Simulation summary

Within MS0, Cl_P (site 2 of 2) in Y6P3TeSe2 (P-1, No. 2) (1 in 9) is found to have an average DOS within approximately ±0.4 eV of the Fermi level of 0.335 states/eV per atom.

Within r2SCAN, CrTi5C2N4 (P1, No. 1) is found to have an average DOS within approximately ±0.4 eV of the Fermi level of 0.330 states/eV per atom, a spin polarisation near the Fermi level of -4.11 % and a largest single-site spin moment (m_max) of 2.288 μ_B.

V_Na[0] (site 1 of 2) in YNa2KCl6 (R3, No. 146) (30-atom cell) was studied in r2SCAN, where its average displacement of first-nearest-neighbor atoms away from the defect site equals 0.051 Å and its largest host-atom relaxation distance equals 1.571 Å.

Within BEEF-vdW, GaAl3Pt12 (P-42m, No. 111) is found to have a calculated band gap E_g of 0.00 eV.

Ni_Co in Pt4CoFe5 (Pmmm, No. 47) (1 in 4) was studied in r2SCAN+rVV10, where its average DOS within approximately ±0.4 eV of the Fermi level equals 0.649 states/eV per atom, its spin polarisation near the Fermi level equals -61.83 %, its net magnetic moment of the simulation cell (spin only) equals 75.18 μ_B and its largest single-site spin moment (m_max) equals 3.317 μ_B.

A (10-10)-cut slab of W6Ta (about 10 Å thick ({541} on the underlying cubic axes), with Mo for the outermost W) was studied in PBEsol, where its average distance from each atom to its closest neighbor equals 2.647 Å, its thickness excluding van der Waals radii equals 9.364 Å and its nearest-neighbour distance from a substitution site to the rest of the slab equals 2.511 Å.

A (100)-oriented surface of Ag4Pd2Ba (I4/mmm, No. 139) (7.0 Å film) was studied in r2SCAN+SOC, where its electron work function equals 3.74 eV.

Within r2SCAN, the (10-10) surface of CsH (P63/mmc) (11.2 Å film) is found to have a VBM depth below vacuum of 2.31 eV.

W5NbTa2 (P-4m2, No. 115) was studied in r2SCAN, where its average DOS within approximately ±0.4 eV of the Fermi level equals 0.532 states/eV per atom.

Within PBEsol, Cd7S4Se3 (R3m, No. 160) is found to have a unit-cell parameter a of 4.194 Å and a cell parameter along the c axis of 72.03 Å.

Within r2SCAN0, a neutral In-on-As antisite (site 1 of 3) in In5AlAs3Sb3 (Pm) (24-atom cell) is found to have a calculated E_gap (HOMO-LUMO) of 0.000 eV and a largest single-site spin moment (m_max) of 0.000 μ_B.

A two-dimensional (2D) nanosheet of ZnSnS2 (Cm, No. 8) (1 layer) was studied in LDA, where its calculated direct band gap equals 2.397 eV.

Within r2SCAN, Pb_Bi (7-fold site) in Bi5HfLa3 (P6_3/mcm, No. 193) (5% Pb) (remark: doubtful: the k-mesh, or the interpolation on it, may be too coarse) is found to have a unit-cell parameter a of 9.854 Å and a cell parameter along the c axis of 6.564 Å.

NiY2F8 (C2/m, No. 12) was studied in PET-OMat-S (machine-learned potential), where its compression modulus equals 81 GPa.

The (10-10) surface of FrRb2Br3 (P-3m1) (4.3 Å film) was studied in r2SCAN+SOC (remark: doubtful: it includes the strain energy of another functional's geometry), where its surface energy equals 0.23 J m-2.

GaAl3Sb4 (I-42m) was studied in HSE06, where its calculated largest E_g near the Fermi energy equals 1.388 eV and its calculated E_gap (HOMO-LUMO) equals 1.388 eV.

A neutral S vacancy (site 2 of 3) in Pb2Cd2S3Te (P1) (32-atom cell) was studied in MN12-SX, where its calculated E_gap (HOMO-LUMO) equals 0.655 eV.

A (100)-oriented surface of AuPt2La2 (P4/mbm, No. 127) (11.5 Å film) was studied in r2SCAN, where its surface energy equals 1.17 J m-2.

A neutral Pt vacancy (11-fold site) in CrPt5P (P4/mmm) (28-atom cell, from the pure elements) was studied in N12 (remark: doubtful: it includes the strain energy of another functional's geometry), where its energy of formation equals 1.47 eV.

Mg2SeTe (R-3m, No. 166) was studied in r2SCAN, where its volume equals 23.4 Å³ per atom.

A (11-20)-oriented surface of Al2InBAs4 (R3m, No. 160) (7.9 Å film) was studied in HSE12, where its calculated direct band gap equals 1.969 eV.

Al2RuCo3Nb4 (C2, No. 5) was studied in PET-OMat-S (machine-learned potential), where its volume equals 15.1 Å³ per atom.

Within BLYP, Cl_I (site 2 of 2) in a sheet of Bi2SSeI2 (1 in 12) (remark: doubtful) is found to have a VBM depth below vacuum of 5.81 eV.

Within HSE06, a (100)-oriented surface of NaIO3 (sodium iodate) (Pnma, No. 62) (9.6 Å film) is found to have an electron affinity of 2.79 eV.

Within HSE06, V_Cr[0] in SnCrO2 (R-3m, No. 166) (28-atom cell) is found to have an average DOS within approximately ±0.4 eV of the Fermi level of 0.173 states/eV per atom, a spin polarisation near the Fermi level of 38.74 %, a net magnetic moment of the simulation cell (spin only) of 17.29 μ_B and a largest single-site spin moment (m_max) of 2.578 μ_B.

A (11-20)-oriented surface of W6Ti (R-3, No. 148) (17.6 Å film) was studied in PBEsol, where its surface energy equals 3.80 J m-2.

Within r2SCAN+rVV10+SOC, Ga substituting for Sn (next to 4 Hf, 4 Nb and 1 Zr) in HfZrNb2Sn2 (I4mm) (1 in 10) (remark: doubtful: it includes the strain energy of another functional's geometry) is found to have a substitution energy E_sub of -0.12 eV.

A (100) film of HfVGa (about 9 Å thick (on the ordered crystal's own axes)) was studied in PBEsol, where its average DOS within approximately ±0.2 eV of the Fermi level equals 1.078 states/eV per atom.

V_As[0] (3-fold site) in Zn2Au2Ba3As4 (P-3m1, No. 164) (33-atom cell) was studied in PBEsol0, where its net magnetic moment of the simulation cell (spin only) equals 1 μ_B and its largest single-site spin moment (m_max) equals 0.068 μ_B.

A (100)-oriented surface of RhSrGe3 (I4mm, No. 107) (8.8 Å film) was studied in HSE06 (remark: doubtful: it includes the strain energy of another functional's geometry), where its surface energy equals 0.93 J m-2.

Within PBEsol, V_Cl[0] in AgRb2Br3Cl (Amm2, No. 38) (28-atom cell) is found to have an average DOS within approximately ±0.4 eV of the Fermi level of 0.305 states/eV per atom.

Within HSE06, Ni_Al in rhombohedral perovskite lanthanum aluminate (7.14% Ni) (remark: doubtful) is found to have a calculated largest E_g near the Fermi energy of 1.755 eV. Measurements on undoped LaAlO3 (perovskite, R-3c) find a band gap of 5.6 eV.